Computed values

the bond scission of adsorbed CH3C(CH2)CHC(CH3)CH2O that gives CH3C(CH)CHC(CH3)CH2O* and H* on ruthenium (10-11) was studied in rev-vdW-DF2, where its breaking C-H bond distance at the TS equals 1.63 Å, its transition-state imaginary-mode wavenumber with immobile slab atoms, sign dropped equals 836 cm-1, its net Bader charge on the adsorbate in the activated complex equals -1.05 e and its zero-point vibrational energy correction to the forward reaction barrier equals -0.10 eV. Co on Al's site at the antiphase boundary on (110) in RuAl [Pm-3m] (with a shift of 1/2[1-11], after sliding sideways from the ideal structure) was studied in DFT-r2SCAN (remark: this method probably overstates the magnetism), where its magnetic moment of the cobalt atom on the lattice site closest to the fault equals 2.08 μ_B and its local magnetic moment on Co in the bulk-like region away from the fault equals 2.12 μ_B. Within LAK + Boltzmann transport with a constant mean free path, LiNi2P2 [I4/mmm] (r2SCAN structure) (remark: the same calculation in r2SCAN missed its lab check) is found to have an apparent carrier concentration from the magnitude of the mean Hall coefficient at 295 K of 4.98 ×10²² cm⁻³ and a Hall mobility at 295 K divided by the mean free path in nm of 1.10 cm²/(V s). thermal ALD of Al3Ti on Al-terminated Al3Ti(110) using TiBr4 followed by AlH3(N(CH3)3) (doses: 10 Pa for 2 s then 100 Pa for 10 s, with 5 s purges) was studied in a mean-field microkinetic model on optB88-vdW//rev-vdW-DF2 (worse than guessing on published processes) (remark: this model missed its lab check; some by-products' volatility is assumed; saturation is unsure, as dense layers rebuild the surface; the cycles deposit an excess of the co-reactant's metal; the amount may depend on the film's assumed reach; the co-reactant alone keeps depositing its own metal), where its net Al GPC at 400 °C equals 33000 atoms/nm² and its net Ti GPC at 400 °C equals 0.00 atoms/nm². silicon [Fd-3m] (tensile axis ∥ [221], all other σij = 0) was studied in DFT-r2SCAN, where its d(Si–Si) (most elongated Si–Si bond, tensile strain ε = 27.5%) equals 3.069 Å. Within optB88-vdW//r²SCAN+rVV10, the reaction O-H* + HfCp2Me2 → O-Hf(C5H5)2Me* + CH4 (HfCp2Me2 = bis(cyclopentadienyl)dimethylhafnium) on a-HfO2 (6.7 OH/nm²) (simulation cell cross-section 1.19 nm²) (remark: r2SCAN+rVV10 missed its lab check on barriers; one patch of a glass that a learned potential made) is found to have an activation barrier from the adsorbed state of 0.88 eV and an ETS − E(separated reactants) of -0.46 eV. An O atom (bonded to 1 In, 1 Ga and 1 Zn at 1.84 to 2.13 Å) in a-InGaZnO4 (cooling rate 3 K/ps) (quenched, defect-free, sample ID 4) was studied in r²SCAN with semicore states (remark: such values missed their lab check; a learned potential made the glass; the sign means little, as η is near 1), where its ¹⁷O quadrupolar coupling constant C_Q equals -4.37 MHz. An O atom (bonded to 5 Zn; 3.56 Å from the defect) at interstitial H (charge +1; as a hydroxyl; nearest metals Zn at 2.4 Å, Zn at 2.5 Å, Zn at 2.5 Å, Zn at 2.6 Å and Zn at 2.7 Å) in amorphous indium-zinc oxide (1:5 In:Zn) was studied in DFT-r2SCAN (remark: not checked against measurements; a learned potential made the glass; includes a lasting rearrangement of the glass; without the cell's charged background, about 0.2 eV higher per unit of positive charge; with the core hole its sign may differ), where its initial-state O 1s binding energy relative to the average for oxygen in the defect-free film equals 0.19 eV and its change in the atom's initial-state O 1s binding energy on introducing the defect equals 0.08 eV. Within DFT-r2SCAN, As on O's site in alpha-quartz SiO2 [P3221] (charge -1) (remark: such values missed their lab check) is found to have an initial-state O 1s ΔBE referenced to the defect-free host (1 atom, distance to defect center 3.0 Å, algebraic minimum over 2 nonequivalent sites at that distance) of -1.25 eV, an O 1s BE(defective) − BE(pristine), initial state only, single atom, higher-valued of 2 kinds of site at 3.0 Å from the defect centre of -0.82 eV, an initial-state O 1s core-level binding energy shift relative to the defect-free crystal for an atom 3.1 Å from the defect center (4th highest value among 4 inequivalent site types at that distance) of -1.21 eV, an O 1s EB(defective) − EB(pristine), initial state only, single atom, 3rd highest value of 4 kinds of site at 3.1 Å from the defect centre of -1.11 eV, an initial-state O 1s core-level binding energy shift relative to the pristine crystal for an atom 3.1 Å from the defect center (2nd highest value among 4 inequivalent site types at that distance) of -0.88 eV and an initial-state ΔEB(O 1s), defective minus perfect crystal, for a single atom 3.1 Å from the defect centre (highest signed value of 4 site types there) of -0.81 eV. Within r²SCAN+rVV10, polar orthorhombic ZrO2 (space group 29) with cation-site Ba at 3.12% and compensating O vacancies on 1.56% of the O sublattice ((001) film, εxx = εyy = +3%, single SQS cell (Zr31BaO63), lowest unconstrained switching pathway found, 32 f.u. switched) is found to have a cell volume per cation at the saddle point of 35.62 Å^3 and a calculated band gap (at the transition state) of 3.9 eV. tetragonal (P42/nmc) Hf0.5Zr0.5O2 co-doped with 6.25 at.% Gd and 6.25 at.% Ta (cation basis) (0 GPa, Hf14Zr14Gd2Ta2O64 quasirandom supercell, single configuration) was studied in DFT-HSE06 (remark: not checked against measurements; the tetragonal cell is distorted, and is tetragonal only on average), where its shortest axis of the pseudocubic unit cell equals 5.092 Å, its second-longest pseudocubic lattice parameter equals 5.095 Å and its longest pseudocubic lattice constant equals 5.252 Å. the gas-phase dissociative electron attachment e⁻ + Hf(iPr)Cl3 → Hf(iPr)Cl2 + Cl⁻ was studied in PBE0-D3(BJ)//ωB97X-D3(BJ) (remark: not checked against measurements), where its reaction threshold energy from thermochemistry at 0 K equals 1.89 eV. The reaction [C4H9O3P]H* + Hf(NMe2)4 → [C4H9O3P]Hf(NMe2)3* + HNMe2 (Hf(NMe2)4 = tetrakis(dimethylamido)hafnium) at a full inhibitor layer of butylphosphonic acid (bound by BuPO3H2 + OH* → PC4H10O3* + H2O; 4.7 per nm²) on a-Ta2O5 (4.7 OH/nm²) (supercell area 1.27 nm², p_gas = 10 Pa) was studied in transition-state theory on HSE06-D3(BJ)//r²SCAN+rVV10 (remark: not checked against measurements; an unconfirmed saddle; one patch of a glass that a learned potential made; the slab has a lower form; with estimated vibrations), where its activation energy for reaction out of the adsorbed state from the Arrhenius equation at 250 °C equals 1.14 eV, its log10 of the first-order rate constant for reaction of the adsorbed species, in s⁻¹, at 250 °C equals -0.1 and its log10 γ (γ = reaction probability per collision) at 250 °C equals -14.4. Within r²SCAN+rVV10, the reaction Si-Si + HF → Si-F + H-Si of one molecule with one Si-Si bond in hydrogenated amorphous silicon, with 10% H (modelled as H12Si108) (at one 2.37 Å bond picked as typical, with the attacked Si bonded to 4 Si, and the leaving Si to 4 Si at angles of 90°, 96° and 116° to the bond, before the molecule comes) (remark: a learned potential made the glass) is found to have a partial charge of the attacked silicon from Bader analysis of 0.00 e and a Bader charge of the leaving silicon of 0.03 e. a free-standing (100) nanosheet of β-Ga2O3 (C2/m) containing 3 layers of cations (indices based on a 12.2 × 3.0 × 5.8 Å unit cell, bare surfaces) was studied in r²SCAN+rVV10 (remark: not checked against measurements), where its cation interlayer distance d_1,2, counted from the higher-vacuum-level face equals 3.083 Å and its cation interlayer distance d_2,3, counted from the higher-vacuum-level face equals 2.973 Å. A H_i center in 2H-tungsten disulfide (2H structure, lattice constants fixed to experiment, defect charge +1, point group D3h) was studied in DFT-r2SCAN, where its mean separation of the defect's hydrogen atom from 3 neighbouring tungsten atoms equals 1.849 Å and its net μ_spin equals 0 μ_B.